Formula  System  Method  Remark  Vertical level above valence band of 4H-SiC (charge +2 to +1) [eV]  Relaxation energy after the vertical transition (charge +2 to +1) [eV]  Vertical level above valence band of 4H-SiC (charge +1 to +2) [eV]  Relaxation energy after the vertical transition (charge +1 to +2) [eV]  Mass-weighted displacement ΔQ between the charge states (+2/+1) [amu^½ Å]
interstitial C near the interface of SiO2 on 4H-SiC(11-20)  6.4 Å into the 4H-SiC from interface 1, bonded to 1 C + 2 Si at charge +2, bonded to 1 C + 3 Si at charge -2  HSE06  one site in one model; this method missed its lab check  1.45  0.56  0.34  0.55  1.7
V_O near the Al2O3/4H-SiC(0001) interface  2.2 Å into amorphous Al2O3 from interface 2 (C face, (000-1), of 4H-SiC), site bonded to 3 Al  HSE06  one site in one model; a metastable level; includes a wider rearrangement of the stack; not converged with the cell's size; a lower structure may be missing; this method missed its lab check; includes rebonding  3.00  1.26  0.34  1.40  3.9